Simulation summary

We ran PBEsol on ordered Hg$_{0.5}$Zn$_{0.5}$S (#31) and found that its Θ$_D$ (elastic) is 232.2 K.
When BaSrBi2O2Te3 (Cm) is calculated with PBEsol, the Θ$_D$ (elastic) is 179.6 K.
When LiInTe2 (P-3m1) is calculated with HSE06, the Θ$_D$ (elastic) is 172.1 K.
When PbGeO$_4$ (#14) is calculated with WC, the Θ$_D$ (elastic) is 444.6 K.
We ran PBEsol on Zr2InS4 (P2/m) and found that its Θ$_D$ (elastic) is 259.0 K.
When K$_2$TaNbO$_6$ (#8) is calculated with PBEsol, the Θ$_D$ (elastic) is 531.0 K.
We ran HSE06 on D022 TaPt$_3$ and found that its Θ$_D$ (elastic) is 330.2 K.
We ran PBEsol on FrKAg$_2$Te$_2$ (#164) and found that its Θ$_D$ (elastic) is 163.7 K.
When IrNiGe$_2$ (#26) is calculated with PBEsol, the Θ$_D$ (elastic) is 350.0 K.
When Pb$_2$CdSn$_3$S$_6$ (#12) is calculated with PBEsol, the Θ$_D$ (elastic) is 230.5 K.
We ran PBEsol on InGa2Sb2As (Imm2) and found that its Θ$_D$ (elastic) is 249.9 K.
When CdZn$_3$S$_2$Se$_2$ (#160) is calculated with PBEsol, the Θ$_D$ (elastic) is 269.2 K.
When Ta2VB4 (Immm) is calculated with PBEsol, the Θ$_D$ (elastic) is 686.0 K.
We ran vdW-DF2 on MgSr2Zn (P4/mmm) and found that its Θ$_D$ (elastic) is 204.4 K.
When HfTa2WC4 (Pmm2) is calculated with PBEsol, the Θ$_D$ (elastic) is 574.4 K.
We ran PBEsol on ordered W$_{0.5}$Mo$_{0.5}$Ru (#123) and found that its Θ$_D$ (elastic) is 421.1 K.